H migration by the interstitial mechanism in Ru [P63/mmc] (no tunneling, in the fastest direction, along [001]) was studied in r²SCAN+rVV10 + harmonic transition-state theory on rescaled r²SCAN geometries and vibrations (remark: the same calculation in r2SCAN missed its lab check on activation energies), where its log10 diffusivity (m²/s, T = 100 °C) equals -14.2, its log10 diffusivity (m²/s, T = 400 °C) equals -10.6, its log10 diffusivity (m²/s, T = 800 °C) equals -9.0, its activation energy for diffusion from the Arrhenius slope at 400 °C equals 0.58 eV and its log₁₀ of the diffusivity prefactor in m²/s at 400 °C equals -6.2.